DFT results

crystal & space group & case & functional & result \\
\hline
CaCdBr4 & P2/m, #10 & uniaxially strained by -1.5% along [001] & PBE+D3(BJ) & lowest zone-center optical phonon frequency (negative if imaginary) 48.88 1/cm; one-third of the trace of the high-frequency dielectric tensor 3.705 \\
RhNi2Fe3 & P3m1, #156 & - & GGA-PBEsol & E_f 0.04 eV per atom \\
CsNa7Mn2O6 & C2/m, #12 & - & r²SCAN & net spin moment 0.00 μB/atom \\
Sb2AsPS8 & - & two-dimensional (2D) nanosheet & GGA-PBEsol & conduction-band effective mass 0.42 m_e \\